First-principles data

We ran HSE06 on CaPt3SrZn (R3m) (+1.5% [1-100] uniaxial strain) and found that its computed band gap is 0.00 eV.
When AsNTi2 (R3m) is calculated with PBEsol, the energy of formation is -1.41 eV/atom.